- SmNa3Br6 (space group R-3): r2SCAN+rVV10 me* 4.50 m0
- Pa2MnCdO8 (space group C2): r2SCAN shifted to the HSE06 gap long-wavelength limit of the optical refractive index n∞ 2.35, high-frequency dielectric constant 5.53, refractive index at 589 nm 2.47, Δn (long-wavelength limit) 0.090, birefringence at a wavelength of 589 nm 0.099, Abbe number 15